[r²SCAN+rVV10] low-cristobalite SiO2(101) (single-silanol coverage: 4.9 nm⁻²), band of the O-H stretch of OH bonded to Ta (3 modes per cell) at the reacting site before the step Ta-O-H* + HfCl4 → Ta-O-HfCl3* + HCl (earlier: TaCl5 binds at O-H and loses Cl as HCl, then H2O replaces the grafted group's Cl with OH, releasing HCl (four times)), cell area 1.6 nm²: mean length of the stretching bonds = 0.962 Å, Cartesian force constant between the bond's two atoms (along the bond) = 49.8 eV/Å²